Computed values

compound; symmetry; functional; volume [Å³ per atom]
In2ZrTe3; C2/m; DFT-PBEsol; 29.9
monoclinic Si₂CGe; C2/m; DFT-PBEsol; 15.8
hexagonal CoHfYAs₂; P6₃mc; PET-OMat-S+D3(BJ) (machine-learned potential); 18.2
tetragonal SnTa₈; I4/mmm; DFT-r2SCAN; 18.4